First-principles data

Ba-Ru-Ir-Ga compound Ba<sub>2</sub>RuIrGa<sub>6</sub> (Fm-3m, cubic) by r²SCAN -> Im ε<sub>inter</sub> at ħω = 0.5 eV 14, Im ε<sub>inter</sub> at ħω = 0.75 eV 16, Im ε<sub>inter</sub> at ħω = 1 eV 14, Im ε<sub>inter</sub> at ħω = 1.25 eV 14, Im ε<sub>inter</sub> at ħω = 1.5 eV 10, Im ε<sub>inter</sub> at ħω = 2 eV 15
LaAgAuSn (F-43m) by r²SCAN -> Im ε<sub>inter</sub> at ħω = 0.5 eV 42, Im ε<sub>inter</sub> at ħω = 0.75 eV 37, Im ε<sub>inter</sub> at ħω = 1 eV 30, Im ε<sub>inter</sub> at ħω = 1.25 eV 36, Im ε<sub>inter</sub> at ħω = 1.5 eV 30, Im ε<sub>inter</sub> at ħω = 2 eV 9.0